Calculations on Ir3PtZr2Si4 (P-4m2, tetragonal) with DFT-HSE06 yield a bulk modulus of 228 GPa. With DFT-PBEsol, we obtain for LiZr4In (Cmmm) (remark: without LO-TO splitting) a top optical phonon of 362 cm⁻¹.